Simulation summary

Compound	Space group	Case	Functional	Remark	Result
Cu2ZnGeTe4	I-42m	-	DFT-PBEsol	-	lowest zone-center optical phonon frequency (negative if imaginary) 51.28 cm⁻¹
Li5H4F	R-3m, rhombohedral	-	DFT-PBEsol	-	lowest zone-center optical phonon frequency (negative if imaginary) 140.5 cm⁻¹; orientationally averaged electronic relative permittivity εr,∞ 3.781; zero-frequency electronic refractive index (directional average) 1.945; refractive index difference ne − no -0.097
TiPt2S2Se4	P3m1, trigonal	in the HfPt2S2Se4 lattice	rVV10	-	lowest zone-center optical phonon frequency (negative if imaginary) 20.47 cm⁻¹
ZrTeS4	P2/m	+5.4% shear strain between [100] and [010]	PET-OMat-S+D3(BJ) (machine-learned potential)	-	lowest zone-center optical phonon frequency (negative if imaginary) 49.70 cm⁻¹
rock-salt HfN	Fm-3m	+3.6% shear strain between [001] and [110]	hybrid DFT (HSE06)	-	lowest zone-center optical phonon frequency (negative if imaginary) 504.9 cm⁻¹
TaFe2Rh	I4/mmm, tetragonal	-	DFT (r2SCAN)	-	lowest zone-center optical phonon frequency (negative if imaginary) 124.0 cm⁻¹
Cu6ZnGa	P-6m2	-	DFT-PBEsol	-	lowest zone-center optical phonon frequency (negative if imaginary) 108.4 cm⁻¹; ab-plane electron-phonon resistivity at room temperature 4.965 μΩ·cm; ρph(300 K) along c 3.410 μΩ·cm; electron-phonon coupling constant λ 0.228; electron mean free path (EMFP) at room temperature 20.96 nm
RuPdNi2	P4/mmm, tetragonal	in the MnPdNi2 lattice	DFT (r2SCAN)	doubtful: the cells may be in different spin or electronic states, so their differences needn't come from the stated change	lowest zone-center optical phonon frequency (negative if imaginary) 131.8 cm⁻¹